1. CsAgF4 (No. 140): r2SCANh total magnetic moment per atom 0.00 Bohr magnetons per atom